non-crystalline SiO2 with 4.1 surface OH groups per square nanometer, reaction O-H* + RuCp2 → O-Ru(C5H5)* + CpH (RuCp2 = bis(cyclopentadienyl)ruthenium) at a full inhibitor layer of acetic acid (bound by AcOH + OH* → C2H3O2* + H2O; 3.4 per nm²), 1.45 nm² surface unit cell, gas-phase pressure of 10 Pa by transition-state theory on HSE06-D3(BJ)//r2SCAN+rVV10 (remark: not checked against measurements; an unconfirmed saddle; one patch of a glass that a learned potential made; the separated products may be too high; the slab has a lower form; with estimated vibrations) -> base-10 logarithm of the per-site net rate in s⁻¹ at 150 °C, assuming no competing reactions -35.4, base-10 logarithm of the per-site net rate in s⁻¹ at 250 °C, assuming no competing reactions -28.8, base-10 logarithm of the per-site net rate in s⁻¹ at 350 °C, assuming no competing reactions -24.3